crystal  space group  case  functional  remark  ³⁹K isotropic hyperfine coupling constant A$_{iso}$ [MHz]  anisotropic ³⁹K hyperfine constant b (A∥ = a + 2b) [MHz]
β-Ga$_{2}$O$_{3}$  C2/m  K incorporated on the Ga sublattice ($\mathrm{K_{Ga}}$), charge +1, spin 3/2, on the Ga site with 4 O at a mean 1.84 Å, about C1 symmetry, nucleus: K with 6 O at 2.22 to 3.22 Å, part of the defect, 2.22 Å from the atom with the most spin  DD-PBE0 on HSE06 geometries  a lower, rearranged state exists; the isotropic part lacks core polarization  9.36  2.05